Simulation summary

PBE+D3(BJ) run on CdZnSiO4 in Imma finished: average electron effective mass = 0.28 m0
vdW-DF run on Li4Sc2BiSbS8 in P-1, no. 2 (remark: doubtful) finished: average electron effective mass = 1.21 m0
DFT-PBE run on ordered BeZn2TeS0.5Se1.5 in Cm, no. 8 finished: average electron effective mass = 0.17 m0
DFT-PBE run on Al6As2PSb3 in Pmm2, no. 25 finished: average electron effective mass = 0.26 m0
DFT-PBE run on HfPbSi4N8 in P1, no. 1 finished: average electron effective mass = 0.42 m0
DFT-PBE run on Cs3KAg2Bi2 in Pm finished: average electron effective mass = 0.18 m0
DFT-PBE run on Cs2Ga2Cl3F3 in R3m, no. 160 (remark: doubtful) finished: average electron effective mass = 0.64 m0
DFT-r2SCAN run on rock-salt MgS finished: average electron effective mass = 0.35 m0
GLLB-SC run on HfSSe in P2/m, sheet, 3 layers finished: average electron effective mass = 0.40 m0
GLLB-SC run on ordered Sn0.2Ge0.8S0.2Te0.8 in Cm, no. 8 finished: average electron effective mass = 0.19 m0
DFT-PBE run on LaMnFeIr2As12 in P-1, no. 2 (remark: doubtful) finished: average electron effective mass = 0.45 m0
optB86b-vdW run on Pb5Se4Te in C2/m (remark: doubtful) finished: average electron effective mass = 0.12 m0
DFT (LDA) run on PbC2O4 in P-1, sheet, 1 layer finished: average electron effective mass = 1.96 m0
optB88-vdW run on In2Ga3AlP6 in Pm, no. 6 finished: average electron effective mass = 0.11 m0
DFT-PBE run on Li3GaAlInO6 in Cm, no. 8 finished: average electron effective mass = 0.41 m0
DFT-PBEsol run on Sn3PbF8 in Pm-3m, no. 221 finished: average electron effective mass = 0.67 m0
PBE+D3(BJ) run on ordered Hf0.5Ti0.5S2 in C2/c, no. 15, free-standing 2D crystal, thickness 1 layer (remark: doubtful) finished: average electron effective mass = 0.60 m0
DFT-PBEsol run on CsKAgSbCl6 in F-43m finished: average electron effective mass = 0.35 m0
SCAN run on ordered Sn0.05Ge0.05Si0.9 in Cm, no. 8 (remark: doubtful) finished: average electron effective mass = 0.27 m0
PBE+D3(BJ) run on BiSbSe3, free-standing 2D crystal finished: average electron effective mass = 0.12 m0
DFT-r2SCAN run on GeSb2Se4 in R3m, no. 160 (remark: doubtful) finished: average electron effective mass = 0.19 m0
rev-vdW-DF2 run on PtZnO2 in P4/nmm, no. 129, free-standing 2D crystal, thickness 1 layer finished: average electron effective mass = 0.17 m0
mBJ run on ordered Zn0.5Cd0.5In2O4 in F-43m, no. 216 finished: average electron effective mass = 0.31 m0
SCAN run on InGaScAlO6 in Cm, no. 8 finished: average electron effective mass = 0.35 m0